Computed values

Compound & System & Theory & Remark & Result \\
\hline
Si(100)-(2×1):F with one F per dimer Si atom & one impact of a neutral 25 eV Kr atom, incident along the normal, aimed at a point 0.1 Å from the highest Si atom, on a line that passes 0.59 Å from F 1.5 Å above the top and 0.10 Å from Si at the top, slab at 0 K, at the moment of the greatest force on the projectile & r2SCAN molecular dynamics & one trajectory, not a mean & force felt by the impacting particle 17.2 eV/Å; separation between the projectile and its nearest F neighbour 1.80 Å; vertical distance of the projectile below the host's top atom (negative above it) -2.88 Å; kinetic energy carried by the projectile 16.30 eV \\
free monolayer of h-BN & one impact of a neutral 50 eV Ar atom, incident at 30° from the normal, on a line that passes 1.01 Å from N at the top and 0.24 Å from B at the top, slab at 0 K, at the moment of the greatest force on the projectile & r2SCAN molecular dynamics & one trajectory, not a mean & force felt by the impacting particle 43.5 eV/Å; separation between the projectile and its nearest B neighbour 1.31 Å; vertical distance of the projectile below the host's top atom (negative above it) -0.92 Å; kinetic energy carried by the projectile 17.69 eV \\
adsorbate-free monoclinic HfO$_{2}$(-111) & one impact of a neutral 25 eV Xe atom, incident along the normal, aimed at a point 0.1 Å from the highest Hf atom, on a line that passes 1.69 Å from O at the top and 0.10 Å from Hf 0.9 Å below the top, slab at 0 K, at the moment of the greatest force on the projectile & r2SCAN molecular dynamics & one trajectory, not a mean & force felt by the impacting particle 50.6 eV/Å; separation between the projectile and its nearest Hf neighbour 1.89 Å; vertical distance of the projectile below the host's top atom (negative above it) -0.85 Å \\
clean MgO(100) & one impact of a neutral 35 eV Ar atom, incident along the normal, aimed at a point 0.1 Å from the highest atom, which is O, on a line that passes 0.09 Å from O at the top and 0.10 Å from Mg 2.1 Å below the top, slab at 0 K, at the moment of the greatest force on the projectile & r2SCAN molecular dynamics & one trajectory, not a mean & force felt by the impacting particle 27.9 eV/Å; separation between the projectile and its nearest O neighbour 1.51 Å; vertical distance of the projectile below the host's top atom (negative above it) -1.20 Å \\